At the rev-vdW-DF2 level, W in place of one Al atom in the top plane of the Al/Ni-terminated NiAl(110) surface shows a height of the tungsten atom over the uppermost atoms of the pristine surface of -0.05 angstrom, a W off-centering distance of 0.05 angstrom, a W–Ni nearest-neighbour distance of 2.48 angstrom, a W–Al nearest-neighbour distance of 2.85 angstrom, a QTAIM charge of W of 0.30 e and a maximum host-atom displacement Δr_max of 0.07 angstrom.
At the transition-state theory on PBE0-D3(BJ) with Lindemann falloff level, the gas-phase reaction Al(CH2CHCH2)(C2H5)2 → AlH(CH2CHCH2)(C2H5) + C2H4 (remark: the same calculation in ωB97M-V missed its lab check on main-group rates; a bond opens before this saddle, over an unknown barrier) shows a log10(k_max / s⁻¹) at 300 °C in 100 Pa N2, with k_max an upper bound on the rate constant of 0.5.
At the r2SCAN+rVV10 level, H2O on (2×2)-reconstructed GaAs(100) with one H per surface As dimer (coverage 0.78 per nm², intact) (remark: not checked against measurements) shows a binding energy to the surface (negative if bound) of -0.36 eV.
According to r2SCAN meta-GGA, Ge on Si's site next to interstitial H in alpha-quartz SiO2 (space group P3221) (charge +1, C1 symmetry, atom: the defect's H, with 1 O as neighbours) has a single-atom spring constant k_max along the stiffest direction with all other atoms clamped of 36.4 eV/Å², an on-site IFC (intermediate axis, other atoms fixed) of 5.56 eV/Å², a minimum principal value of the onsite force-constant tensor Φ_ii (all other atoms clamped) of 1.59 eV/Å² and a harmonic ZPE(H) − ZPE(D) of 88 meV.
According to r2SCAN+rVV10, the reaction SiH2(g) → SiH2* (addition to dangling bonds; the Si atom bridges the two sites) at the two atoms of one dimer (bare Si and bare Si) on otherwise hydrogen-covered silicon (001)-(2×1) surface (2.36 nm² cell) (remark: a structure isn't fully relaxed) has a ZPE correction to the reaction energy, separated reactants → product of 0.16 eV.
At the PBE0-D3(BJ)//ωB97X-D3(BJ) level, dissociative electron attachment to gas-phase HfH2F2 yielding F⁻ and HfH2F (remark: not checked against measurements; a structure keeps a stray imaginary mode) shows a thermochemical threshold at 0 K of 3.88 eV.
At the HSE06 hybrid DFT level, B on Mg's site in MgO (space group Fm-3m) (in its lowest form at each charge) (remark: not checked against measurements) shows a charge-state transition level (0/-) referenced to the VBM of 6.23 eV, a pressure dependence of the (0/-1) level above E_V, d(E_T − E_V)/dP of 52 meV/GPa and a pressure derivative of the (0/-1) level depth below the conduction-band minimum of 13 meV/GPa.
According to r2SCAN + one-dimensional multiphonon theory with HSE06 coupling, an indium–oxygen divacancy in monoclinic ZnGaInO4 (space group P2/m) (with its cations ordered, on the In site with 6 O neighbours at a mean 2.19 Å and the O site with 3 In + 1 Zn neighbours at a mean 2.12 Å, net spin 1 μB at charge 0 and 0 μB at charge -1) (remark: from an extrapolated curve; near or past the s-wave limit, so it only shows fast capture; such values missed their lab check badly, and real capture can be far faster) has a direct non-radiative multiphonon capture cross-section for holes at room temperature, defect initially in charge state -1 of 3.2e-14 cm².
According to RPA@PBEsol//r2SCAN+rVV10, SiMe3Cl adsorbed on amorphous HfO2 with 6.7 OH per nm² (coverage 0.84 per nm², intact) (remark: not checked against measurements; one small patch, and a learned potential made the glass) has a binding energy to the surface (negative if bound) of -0.64 eV.
According to LAK on r2SCAN geometries, an O atom (bonded to 3 In and 1 Zn; 3.63 Å from the defect) at interstitial H (charge -1; as a hydroxyl; nearest metals Zn at 2.2 Å, In at 2.6 Å, Zn at 2.9 Å, In at 3.1 Å and In at 3.1 Å) in a-In-Zn-O (cation ratio In:Zn = 2:1) (remark: such values missed their lab check; a learned potential made the glass; the structure isn't a minimum in HSE06; it may ionize in a larger cell; metals trap two of the electrons, and in HSE06 such forms are almost never as stable as charge +1; includes a lasting rearrangement of the glass) has a ¹⁷O NMR quadrupolar coupling parameter C_Q of 0.60 MHz.
According to PBEsol + Boltzmann transport with a constant mean free path, hexagonal Rh3La (space group P63/mmc) (r2SCAN structure) (remark: not checked against measurements) has a three-axis average of the transverse orbital MR at a field-mean free path product of 100 T nm of 5.2 %, a three-axis average of the transverse orbital MR at a field-mean free path product of 1000 T nm of 84 %, a relative resistivity change from orbital motion in a longitudinal magnetic field, averaged over three axes at Bℓ = 100 T nm of 2.2 % and a relative resistivity change from orbital motion in a longitudinal magnetic field, averaged over three axes at Bℓ = 1000 T nm of 21 %.
At the rev-vdW-DF2 level, the TaBr5* + H* -> TaBr4* + HBr* step on the Al-terminated Al3Ta(110) slab (remark: this method missed its lab check; close to its periodic image, so may depend on the cell's size; probably too high; only an estimate, as no saddle converged) shows an energy barrier measured from the isolated adsorbed reactants of 0.31 eV.
According to r2SCAN + spin-orbit coupling + Boltzmann transport with a constant mean free path, tetragonal AlCuPt2 (space group P4/mmm) (r2SCAN structure) (remark: not checked against measurements) has a three-axis average of the transverse orbital MR at a field-mean free path product of 100 T nm of 1.4 %, a three-axis average of the transverse orbital MR at a field-mean free path product of 1000 T nm of 56 %, a relative resistivity change from orbital motion in a longitudinal magnetic field, averaged over three axes at Bℓ = 100 T nm of 0.64 % and a relative resistivity change from orbital motion in a longitudinal magnetic field, averaged over three axes at Bℓ = 1000 T nm of 20 %.
At the scalar-relativistic PBE0 level, a two-atom system of uncharged Fe and Ba in free space (lowest electronic state found, spin-unrestricted) (remark: unlike r2SCAN's) shows a net unpaired electron count at an internuclear distance of 0.4 Å of 2, a net unpaired electron count at an internuclear distance of 0.5 Å of 2 and a net unpaired electron count at an internuclear distance of 1.6 Å of 2.
According to rev-vdW-DF2//r2SCAN+rVV10, the reaction GaCl3 → GaCl2* + Cl* at a full inhibitor layer of butanethiol (bound by BuSH → C4H9S* + ½ H2; 5.9 per nm²), less one molecule per cell, on Mo (110), bare (1.54 nm² cell) (remark: not checked against measurements; the inhibitors move aside, over an unknown barrier; the top may be a constrained point on the way into the layer) has a saddle-point energy relative to the isolated reactants of -0.69 eV.
According to rev-vdW-DF2//r2SCAN+rVV10, the reaction Hacac → acac* + H* (by O-H scission; Hacac = acetylacetone (enol)) on Cu (111), bare (0.88 nm² cell) (remark: not checked against measurements) has an E(adsorbed products) − E(separated reactants), with the surface annealed of -0.40 eV.
According to RPBE//rev-vdW-DF2, the reaction CHC* → CH* + C* on Al-terminated θ-CuAl2(001) (remark: not checked against measurements; the surface itself rearranges) has a ΔE_rxn (species adsorbed separately) of -0.66 eV.
At the LAK ΔSCF on r2SCAN geometries level, a Mo atom (bonded to 10 Mo at 2.58 to 3.21 Å and 2 Hf at 3.18 to 3.65 Å; 2.0 Å from the defect's centre; in the electrode's outer plane) at an O vacancy (1.9 Å into the monoclinic HfO2(010) from the electrode's outer plane) in a stack of m-HfO2(010) between two Mo(110) contacts (5.6 extra O/nm²) (remark: atoms' shifts narrowly missed their lab check; one small model of the interface) shows a Mo 3d binding energy shift with respect to the same atom without the defect of -0.30 eV.
At the r2SCAN+rVV10 level, In-substitutional Pb in freestanding ML InSe (remark: a lower bound, as the guest's own compounds aren't counted; not checked against measurements) shows a formation energy of the neutral defect under In-rich conditions, with μ_Pb referenced to fcc Pb of 1.46 eV and a formation energy of the neutral defect under Se-rich conditions, with μ_Pb referenced to fcc Pb of 0.26 eV.
At the transition-state theory on optB88-vdW//r2SCAN+rVV10 level, the reaction Ru(CO)3(dmbd·H)* + H2 → RuH(CO)3(dmbd·H)* + H* (with that H on an atom that held the fragment) on amorphous Ta2O5 with 4.7 OH per nm², carrying the product of O-H* + Ru(dmbd)(CO)3 → O-Ru(CO)3(dmbd·H)* (1.27 nm² cell, gas at 10 Pa) (remark: not checked against measurements; one patch of a glass that a learned potential made; the precursor's own reaction is doubtful; the saddle may be that of another motion; the slab has a lower form; with estimated vibrations) shows a log10 of the surface reaction rate constant relative to the adsorbed state, k in s⁻¹, T = 250 °C of 0.0.
According to LAK on r2SCAN geometries, F-43m GaAs containing 8.1×10²⁰ cm⁻³ of Be_Ga defects (3.7% of Ga sites) (periodic array of neutral dopants, at the undoped r2SCAN lattice, no spin-orbit coupling) (remark: not checked against measurements) has a Fermi energy below the valence band edge for jellium doping of the pure host to the same hole density of 0.246 eV.
According to PBEsol ΔSCF on r2SCAN+rVV10 geometries, a Si atom (in H2ISi; bonded to 2 H and I, and to O of the surface) of reacted SiH2I2 (split into H2ISi (on O and Zr) and I (on Zr)) on clean monoclinic ZrO2(-111) slab (coverage 0.75 per nm²) (remark: not checked against measurements; other products may be lower) has a Si 2p3/2 core-electron binding energy shift (ΔCEBE) from Si attached to 2 H and 2 I in an isolated SiH2I2 molecule of -1.19 eV.
At the DFT-LDA level, Ti-alloyed polar Pca2₁ Hf0.5Zr0.5O2 with Ti on 6.25% of cation sites (stress-free, one quasi-random Hf15Zr15Ti2O64 cell) (remark: not checked against measurements) shows an ε_∞ (mean) of 5.48.
According to ωB97M-V/SMD//B3LYP-D4, aqueous-phase OH⁻ attack cleaving the Sn–N linkage of the Sn(OH)3-NHSn(OH)3 cluster representing an oxidized tin nitride surface (3 further explicit waters, etchant at 1 mol/L, hydrolysis) (remark: this method missed its lab check; the change with temperature is unreliable; the metal has fewer neighbors than in many solids, so may react far more easily than its film; the metal may hold too few waters; ωB97M-V's barriers on metals are below measured ones; forms with a further bridge, which can be much lower, were left out) has a largest free energy barrier at 80 °C measured from the reactants or any preceding minimum of 54.0 kJ mol⁻¹ and a log10 of the reaction rate per bond in 1/s from the Eyring equation at 80 °C with 1 M etchant of 4.9.
At the scalar-relativistic r2SCAN level, a two-atom system of uncharged Sc and As in free space (lowest electronic state found) shows a highest occupied one-electron energy level at an internuclear separation of 0.6 Å of -3.66 eV, a highest occupied one-electron energy level at an internuclear separation of 0.7 Å of -3.77 eV, a highest occupied one-electron energy level at an internuclear separation of 0.8 Å of -4.23 eV, a highest occupied one-electron energy level at an internuclear separation of 0.9 Å of -3.70 eV, a highest occupied one-electron energy level at an internuclear separation of 1 Å of -2.65 eV and a highest occupied one-electron energy level at an internuclear separation of 1.1 Å of -3.37 eV.
According to RPBE + defect scattering theory, off-center C on the Ta site in cubic Ta (space group Im-3m) has a Δρ_0/c in the dilute limit of 8.69 μΩ cm per at.%.
At the rev-vdW-DF2 level, CH3CH2CH2C adsorbed on the Ir(211) surface (remark: this method missed its lab check) shows a formation energy relative to CH4(g) and H2(g) of 1.80 eV.
According to r2SCAN-D4/SMD//B3LYP-D4 with no outer waters, [SbF4(OH)2]⁻ + HF = [SbF5(OH)]⁻ + H2O (aqueous) (remark: not checked against measurements, and ωB97M-V/SMD's mean absolute error on binding constants is 8.1 log units) has a log10(K_eq) at T = 25 °C of 5.2.
According to ωB97X-D3(BJ), gaseous Fe(CO)3(SMe2)⁺ (doublet, cation of: tricarbonyl(dimethyl sulfide)iron) (remark: a ground state's spin is unsure) has a maximum Hirshfeld spin population on a single CO ligand of -0.02 and a Hirshfeld spin population on the dimethyl sulfide ligand of -0.01.
According to ωB97M-V/SMD//B3LYP-D4, the aqueous cleavage of the Si-O bond of Si(OSi(OH)3)F2-OSi(OH)3 (a cluster model of SiO2) by H3PO4 (3 further explicit waters, etchant at 1 mol/L, associative path) (remark: this method missed its lab check) has a largest free energy barrier at 25 °C measured from the reactants or any preceding minimum of 51.4 kJ mol⁻¹, a log10 of the reaction rate per bond in 1/s from the Eyring equation at 25 °C with 1 M etchant of 3.8 and a log k_2 (Eyring, per bond, k_2 in M⁻¹ s⁻¹, 25 °C, infinite dilution) of 3.8.
At the rev-vdW-DF2//r2SCAN+rVV10 level, the reaction O(surface) + 2 HF(g) → 2 F(surface) + H2O(g) on rearranged form of fluorinated β-Ga2O3(010), with terminal F and bridging F, after replacing 2.2 O per nm² by 2 F each (1.37 nm² cell) (remark: not checked against measurements; a rebuilt layer, which a real surface needn't reach) shows an integral reaction energy at this coverage, averaged from zero coverage of -0.79 eV and a ΔE_r averaged over the coverage interval starting at 1.5 nm⁻² and ending at this coverage of -0.81 eV.
At the transition-state theory on r2SCAN+rVV10 level, the reaction WF6 → WF5* + F* at a full inhibitor layer of bis(dimethylamino)dimethylsilane (bound by SiMe2(NMe2)2 + H* → SiC4H12N* + C2H7N; 1.8 per nm²) on a-Al2O3 with an OH site density of 7.2 sites/nm² (1.11 nm² cell, gas at 10 Pa) (remark: not checked against measurements; a product has no bond to the surface, and might desorb; a surface atom is drawn up, over an unknown barrier; from a constrained structure, not a true saddle; one patch of a glass that a learned potential made; other bonds change too; the slab has a lower form; the top may be a constrained point on the way into the layer; with estimated vibrations) shows a log10(k_−1/s⁻¹) for the reverse step at 400 °C of -2.6.